DFT results

Co4HfSi4Zr in P4/mmm, no. 123 by PET-OMat-S (machine-learned potential) -> energy of formation -0.8 eV/atom
MgPbSSe(11-20) surface in R3m, no. 160, 6.1 Å film by PBEsol -> electron affinity 3.8 eV
Al2As2InSb(100) surface in Imm2, no. 44, 10.5 Å film by LDA -> surface energy 0.7 J/m2
HgMg4S4Se2Zn in Cm, no. 8 by PBE -> energy of formation -1.1 eV/atom
Al5NP4 in Imm2, (100) surface, 7.5 Å film by PBE+D3(BJ) -> ionization energy 5.7 eV
TaW2(001) surface in Fmmm, no. 69, 20.2 Å film by PBEsol -> surface energy 3.5 J/m2
In2AlP2As in P3m1, neutral As vacancy, 24-atom cell by PBE (remark: doubtful: the moment doesn't fit the electron count, so bands are partly filled on this k-mesh) -> net spin moment of the cell 0.760 μB, largest spin moment on one atom 0.079 μB
AsGa5P4(100) surface in Imm2, no. 44, 5.9 Å film by PBE -> ionization energy 5.3 eV
AgAlSb4O12 in P2/m, neutral Sb vacancy (site 1 of 2), 36-atom cell, from the pure elements by PBE (remark: doubtful) -> defect formation energy 8.1 eV
Ga4SSeTe2, sheet by HSE06 (remark: doubtful) -> ionization energy 5.3 eV
MgCuAl2 in Cmcm, (001) surface, 3.5 Å film by PBE -> density of states within about 0.2 eV of the Fermi level 0.787 states/eV per atom
CoNi3Si2(010) surface in P21/m, no. 11, 5.5 Å film by PBEsol -> mean distance to the nearest neighbour 2.278 Å, distance between the film's outermost nuclei 3.822 Å, shortest distance between two atoms 2.231 Å